Calculated properties

r2SCAN+rVV10//rev-vdW-DF2 gives CHNC adsorbed on the Ru (10-11) facet (remark: the same calculation in rev-vdW-DF2 missed its lab check) a formation energy (against CH4(g), NH3(g) and H2(g)) of 2.85 eV.